Computed values

PBEsol ΔSCF on r2SCAN geometries predicts that Au on the Hf site in monoclinic HfO2 (charge +1, atom: Au with 6 O at 1.97 to 2.11 Å, part of the defect) (remark: such values missed their lab check, which had only other elements; the frozen core may make Au's shifts too large; less sure, as charge may have moved towards the hole) has an Au 4f core-level binding energy shift relative to substitutional Au on the Hf site in charge state -3 of 4.54 eV.